Computed values

When chalcopyrite LiInS2 (space group I-42d) is calculated with the relaxation of a second structure type (r²SCAN+rVV10), the DFT band gap in the α-NaFeO2-type structure is 2.12 eV.
We ran DFT (r2SCAN) on SrRuO5 (space group P21/m) and found that its atomic volume is 12.9 Å³ per atom.
We ran DD-RSH-CAM with spin-orbit coupling on GaNaTe2 (space group I4/mcm) and found that its computed energy gap is 1.10 eV.
We ran DFT (r2SCAN) on SnNiPa (space group F-43m) and found that its magnetic moment per atom is 0.28 μB/atom.